{"compound": "AuGaSn", "space_group": "P-1", "method": "r2SCAN", "orbital-resolved DOS at E_F for Au 5d (eV⁻¹ per Au atom)": 0.084, "orbital-resolved DOS at E_F for Ga 4s (eV⁻¹ per Ga atom)": 0.071, "orbital-resolved DOS at E_F for Ga 4p (eV⁻¹ per Ga atom)": 0.27, "orbital-resolved DOS at E_F for Sn 5s (eV⁻¹ per Sn atom)": 0.085, "orbital-resolved DOS at E_F for Sn 5p (eV⁻¹ per Sn atom)": 0.33}
{"compound": "Au13In2", "space_group": "P-1", "method": "r2SCAN", "orbital-resolved DOS at E_F for Au 5d (eV⁻¹ per Au atom)": 0.085, "orbital-resolved DOS at E_F for In 5s (eV⁻¹ per In atom)": 0.11, "orbital-resolved DOS at E_F for In 5p (eV⁻¹ per In atom)": 0.45}
{"compound": "Ba3Sn4Ge2", "space_group": "C2/m", "method": "r2SCAN", "orbital-resolved DOS at E_F for Ba 5d (eV⁻¹ per Ba atom)": 0.030, "orbital-resolved DOS at E_F for Sn 5s (eV⁻¹ per Sn atom)": 0.005, "orbital-resolved DOS at E_F for Sn 5p (eV⁻¹ per Sn atom)": 0.019, "orbital-resolved DOS at E_F for Ge 4s (eV⁻¹ per Ge atom)": 0.009, "orbital-resolved DOS at E_F for Ge 4p (eV⁻¹ per Ge atom)": 0.025}
{"compound": "C14 SrMg2", "space_group": "P63/mmc", "method": "r2SCAN", "orbital-resolved DOS at E_F for Sr 4d (eV⁻¹ per Sr atom)": 0.97}